Calculated properties

| Compound | Space group | System | Functional | Remark | Result |
|---|---|---|---|---|---|
| AgCu₂GaS₄ | No. 31 | (110) face, film thickness 9.7 Å | DFT-r2SCAN | - | mean nearest-neighbour (NN) spacing 2.253 Å; distance between the top and bottom atomic planes of the slab 9.277 Å; separation of the closest pair of atoms 2.172 Å |
| BaSr₂Zn | - | (110)-oriented slab, ~8 Å thick, indexed on the ordered crystal's axes | DFT-PBEsol | - | D(E) averaged from about 0.2 eV below to about 0.2 eV above EF 1.208 states/eV per atom |
| ordered In₂.₅Ga₀.₅N₂As | No. 8 | neutral vacant In site (site 2 of 5), 24-atom host supercell | DFT-PBEsol | doubtful: it relaxed to a cell whose proportions differ from the given one's by over 8% | D(E) averaged from about 0.4 eV below to about 0.4 eV above EF 0.186 states/eV per atom |
| CaWO₄ | No. 141 | (100) face, film thickness 11.0 Å | DFT-PBEsol | - | E_vac − E_CBM 3.3 eV |